First-principles data

crystal & case & theory & remark & E$_{t}$ − E$_{v}$ (0/-1), a-Al$_{2}$O$_{3}$ [eV] \\
\hline
O-vacancy defect near the interface of an amorphous Al$_{2}$O$_{3}$ film on amorphous SiO$_{2}$ & layer: amorphous Al$_{2}$O$_{3}$, distance from interface 1: 4.4 Å, bonded atoms: 3 Al & TASK & one site in one model; a metastable level in HSE06; the glass itself may hold the carrier; the same calculation in HSE06 missed its lab check & 5.16 \\